crystal	system	functional	remark	resonance frequency for phonon scattering [THz]
3C-SiC	K on the C site (K_C), charge state +3	PBEsol (partly with r2SCAN force constants) + T-matrix	not checked against measurements; the defect's scattering is probably a little low; a weak resonance can come from the cell's size; from a small supercell, whose images affect the defect strongly	2.9